Within r2SCAN+rVV10, the reaction Si-H* + BuSH → Si-SBu* + H2 (BuSH = butanethiol) on α-cristobalite SiO2(101) (Si-H coverage 4.9 nm⁻²) (1.63 nm² supercell) is found to have a bond distance of the new S-Si bond in the final state of 2.11 angstrom.